formula	case	functional	remark	thermodynamically stable charge state for EF at the GaN valence band maximum [e]	stable charge state for the Fermi level at the GaN conduction band minimum [e]
nitrogen vacancy near the Si3N4/GaN(1-100) interface	6.3 Å into the GaN from interface 2, at a site bonded to 4 Ga	TASK	one site in one model; shallow levels aren't counted	1	-1
V_N–F complex near the HfO2/GaN(0001) interface	1.5 Å into the GaN from interface 1, the Ga face, (0001), of GaN against HfO2	r²SCAN	one site in one model; shallow levels aren't counted; includes a wider rearrangement of the stack; its depth differs with its charge	2	0.00
an O vacancy near the interface of Al2SiO5 on GaN(0001)	2.5 Å into the amorphous Al2SiO5 from interface 2, the N face, (000-1), of GaN against Al2SiO5, at a site bonded to 1 Al + 1 Si	TASK	one site in one model; shallow levels aren't counted; a nearby site is lower; a lower state of another sort isn't counted; a lower structure may be missing	2	0.00